Calculated properties

| Compound | Space group | Functional | Result |
|---|---|---|---|
| Ag2Au2Zn7 | Imm2 | r2SCAN | orbital-resolved DOS at E_F for Ag 4d (eV⁻¹ per Ag atom) 0.032; orbital-resolved DOS at E_F for Au 5d (eV⁻¹ per Au atom) 0.044; orbital-resolved DOS at E_F for Zn 3d (eV⁻¹ per Zn atom) 0.004 |
| Pt₂RhTa | P4/mmm, tetragonal | r2SCAN | average Bader charge of Ta 1.76 e; average Bader charge of Rh -0.33 e; average Bader charge of Pt -0.72 e |
| Zr₆SiTe₂ | P6̄2m, hexagonal | r2SCAN | resistivity–mean free path product along the worst axis 29.3 ×10⁻¹⁶ Ω m²; transport spin polarization P_t -7 % |
| Ni₄SmSi | Cmmm, orthorhombic | r2SCAN | G 72.4 GPa; E 189 GPa; Poisson's ratio (μ) 0.31; crystal density 8.42 g/cm³; bulk modulus 163 GPa; universal anisotropy index A^U 0.20 |